DFT results

With HSE12s+SOC, we obtain for Cd3STe2 (P3m1) a theoretical energy band gap of 0.72 eV.
With revPBE0+SOC, we obtain for BaCaAg2As2 (P-3m1) ((11-20)-plane biaxial strain: -2%) a theoretical energy band gap of 1.11 eV.